* MgCu2Ga4 (C2/m): r²SCAN formation energy per atom -0.02 eV/atom
* MgCuP (P-62m): r²SCAN absolute value of the nuclear quadrupole coupling constant of copper 10.3 MHz, Cu NQR frequency ν_NQR (highest line) 5.14 MHz
* K3Al2P3 (P21/m): r2SCAN+rVV10 formation energy per atom -0.73 eV/atom
* NdCoH6 (R-3m): r2SCAN shifted to the HSE06 gap static refractive index n(0) 2.43, electronic part of the relative permittivity (εel) 5.90, index of refraction n for 589 nm light 2.55, long-wavelength birefringence 0.050, birefringence Δn at 589 nm 0.065, Abbe value 15